- cubic Ca6RuO8 (calcium ruthenium oxide) (Fm-3m): r2SCAN meta-GGA K_0 113 GPa
- K4W2O6S2·3H2O (C2/c): r2SCAN meta-GGA nearest-neighbour O–H distance 0.97 Å, nearest-neighbour W–O distance 1.76 Å, nearest-neighbour W–S distance 2.24 Å, nearest-neighbour K–O distance 2.72 Å
- rhombohedral BaSrPtGe (barium strontium platinum germanide) (R3m): r2SCAN+rVV10 ρλ along the worst axis 289 ×10⁻¹⁶ Ω m²
- tetragonal Pt5InSn intermetallic (P4/mmm): r2SCAN meta-GGA unscreened Drude plasma frequency ħω_p 4.75 eV, smallest principal Drude plasma energy ħω_p 4.46 eV, position of the lowest plasmon resonance 19.60 eV, localised surface plasmon Q factor (−ε_1/ε_2) for 633 nm light 0.08, solar energy absorption of an opaque layer 35 %, luminous transmittance of a 10 nm thick film 16 %
- IrSi (P21/c): r2SCAN meta-GGA shear modulus G 105 GPa, modulus of elasticity in tension 273 GPa, Poisson ratio (ν) 0.30, volumetric mass density 13.3 g/cm3, inverse volume compressibility 212 GPa, universal anisotropic index 0.80; vs observed: IrSi (Pnma): density = 13.1 g/cm³
- monoclinic Na2Ca3I8 (sodium calcium iodide) (C2/m): r2SCAN+rVV10 mean Bader atomic volume of sodium 10.4 Å^3, mean Bader atomic volume of calcium 14.6 Å^3, mean Bader atomic volume of iodine 54.8 Å^3
- tetragonal TiSnO3 (titanium tin oxide) (I4/m): r2SCAN+rVV10 average volume per atom 14 Å³ per atom
- orthorhombic Sb4 Sc5 Se1 (Immm): r2SCAN meta-GGA enthalpy of formation -1.3 eV per atom
- hexagonal Hf2Co12P7 (hafnium cobalt phosphide) (P-6): r2SCAN meta-GGA magnetic moment 0.3 μ_B/atom
- Mg2IrAg (P4/mmm): r2SCAN meta-GGA imaginary part of the interband dielectric function at 0.5 eV 39, imaginary part of the interband dielectric function at 0.75 eV 37, imaginary part of the interband dielectric function at 1 eV 32, imaginary part of the interband dielectric function at 1.25 eV 21, imaginary part of the interband dielectric function at 1.5 eV 19, imaginary part of the interband dielectric function at 2 eV 17
- trigonal BaLaCu2As2 (barium lanthanum copper arsenide) (P-3m1): r2SCAN meta-GGA nearest-neighbour Cu–As distance 2.44 Å, nearest-neighbour La–Cu distance 3.16 Å, nearest-neighbour Ba–As distance 3.41 Å
- rhombohedral Ba4Ta2WO12 (barium tantalum tungsten oxide) (R3m): r2SCAN meta-GGA average partial charge on barium by Bader partitioning 1.62 e, average partial charge on tantalum by Bader partitioning 2.94 e, average partial charge on tungsten by Bader partitioning 3.06 e, average partial charge on oxygen by Bader partitioning -1.28 e
- monoclinic Ca3Zn2Si4 (calcium zinc silicide) (C2/m): r2SCAN meta-GGA volume-normalized absorption cross section of a small nanosphere in water (400–700 nm) 12 μm²/μm³, volume-normalized absorption cross section of a small nanosphere in water (700–1350 nm) 7.1 μm²/μm³
- hexagonal Hf4CuInN2 (hafnium copper indium nitride) (P-6m2): r2SCAN meta-GGA imaginary part of the interband dielectric function at 3 eV 14, imaginary part of the interband dielectric function at 5 eV 6.7
- hexagonal YNiGa intermetallic (P-62m): r2SCAN meta-GGA average volume per atom 18 Å³ per atom
- CsBiMgTe3 (P21/m): r2SCAN shifted to the HSE06 gap with spin–orbit coupling refractive index n along [010] at λ = 589 nm 2.66, index of refraction at 15° to the a-axis for a wavelength of 589 nm 3.16, n (λ = 589 nm, E at 35° to c) 3.44
- rhombohedral Ba3Pt8Cu intermetallic (R3m): r2SCAN meta-GGA imaginary part of the interband dielectric function at 3 eV 11, imaginary part of the interband dielectric function at 5 eV 7.1
- Ca2NiAu (Amm2): r2SCAN meta-GGA hyperbolic window width 0.00 eV, interband ε_2 averaged over 800–2500 nm 24
- orthorhombic K3In2As3 (potassium indium arsenide) (Cmce): r2SCAN+rVV10 shifted to the HSE06 gap refractive index along the a axis at 589 nm 3.60, refractive index n along [010] at λ = 589 nm 3.30, refractive index for 589 nm light polarised parallel to the c-axis 3.06
- tetragonal Li4RhPdCd2 intermetallic (P-4m2): r2SCAN meta-GGA DOS at E_F 0.34 per eV per atom
- orthorhombic Ba1 F2 Fe2 O7 P2 (Pmmn): HSE06 hybrid DFT calculated minimum vertical gap between the valence and conduction bands 4.14 eV
- hexagonal ThCoGa intermetallic (P-62m): r2SCAN meta-GGA ρλ along the worst axis 22.5 ×10⁻¹⁶ Ω m²
- orthorhombic Y2MnS4 (yttrium manganese sulfide) (Cmc21): r2SCAN meta-GGA enthalpy of formation -2.0 eV per atom
- cubic V6MnFe intermetallic (Pm-3): r2SCAN meta-GGA volume-normalized absorption cross section of a small nanosphere in water (400–700 nm) 12 μm²/μm³, volume-normalized absorption cross section of a small nanosphere in water (700–1350 nm) 2.7 μm²/μm³
- Zr3Cu2Al7 (R-3m): r2SCAN meta-GGA interband ε_2 averaged over 800–2500 nm 40
- monoclinic Cu2UI8 (copper uranium iodide) (C2/m): r2SCAN+rVV10 average partial charge on copper by Bader partitioning 0.39 e, average partial charge on uranium by Bader partitioning 1.93 e, average partial charge on iodine by Bader partitioning -0.34 e
- ScRuAl2 (P21/m): r2SCAN meta-GGA ρλ along the worst axis 25.6 ×10⁻¹⁶ Ω m²
- trigonal B1 In2 N1 Zr4 (P-3m1): r2SCAN meta-GGA volume-normalized absorption cross section of a small nanosphere in water (400–700 nm) 16 μm²/μm³, volume-normalized absorption cross section of a small nanosphere in water (700–1350 nm) 4.8 μm²/μm³
- orthorhombic Ag2AlS3 (silver aluminum sulfide) (Imm2): r2SCAN meta-GGA R(450 nm) 14 %, R(550 nm) 9 %, R(633 nm) 13 %, R(650 nm) 13 %
- hexagonal manganese mononitride (MnN) (P63/mmc): r2SCAN meta-GGA DOS at E_F 0.38 per eV per atom
- trigonal Co1 I1 O6 Sr1 (P312): r2SCAN meta-GGA CBM effective mass 3.40 m0
- monoclinic Mo3Al4Si2 (molybdenum aluminum silicide) (C2): r2SCAN meta-GGA volumetric mass density 5.75 g/cm3